Simulation summary

Crystal	System	Method	Remark	Result
180° domain wall on (010) in polar orthorhombic (Pca21) Hf0.944Y0.028Nb0.028O2	tetragonal distortion of equal sign in both domains, polar layers at the same height, 1 random configuration, cell size 216 sites	HSE06 on r2SCAN+rVV10 geometries	not checked against measurements	wall energy 395 mJ/m²
amorphous In-Ga mixed oxide with a molar In-to-Ga ratio of 3:1	In atom (bonded to 4 O; 2.73 Å from the defect) at interstitial H (charge +1; as a hydroxyl; nearest metals Ga at 2.4 Å, In at 2.6 Å, In at 2.7 Å, In at 2.9 Å and In at 3.1 Å)	LAK on r2SCAN geometries	such values missed their lab check, which had only other elements; a learned potential made the glass	quadrupole coupling C_Q of ¹¹⁵In 217 MHz
Ni in place of one Ti atom 0.4 Å below the Si/Ti-terminated TiSi(210) surface	axes b < c < a	rev-vdW-DF2	-	height of Ni above the clean surface's top atoms -0.68 Å; displacement of Ni from the lattice site 0.29 Å; distance from Ni to the nearest Si 2.26 Å; distance from Ni to the nearest Ti 2.83 Å; Bader charge of Ni -0.33 e; largest displacement of a host atom 0.17 Å
amorphous In-Zn mixed oxide with a molar In-to-Zn ratio of 2:1	Zn atom (bonded to 5 O; to 4 O without the defect; 3.49 Å from the defect) at an O vacancy (charge 0; the missing O was bonded to 3 In; nearest metals In at 1.3 Å, In at 1.7 Å, In at 3.4 Å, Zn at 3.5 Å and In at 3.5 Å)	HSE06 on r2SCAN geometries	such values missed their lab check; a learned potential made the glass; the structure isn't a minimum in HSE06; it may ionize in a larger cell; includes a lasting rearrangement of the glass	quadrupole coupling C_Q of ⁶⁷Zn -21.7 MHz